| Compound | Symmetry | System | Theory | Formation energy [eV] |
|---|---|---|---|---|
| rock-salt NbC | - | neutral carbon vacancy defect (VC), 32-atom cell, Nb-rich | PBEsol | -1.05 |
| ordered MoS0.5Se1.5 | No. 156 | neutral fluorine in an interstitial position (F_i), 24-atom cell, from the pure elements | PBE+D3(BJ) | -0.29 |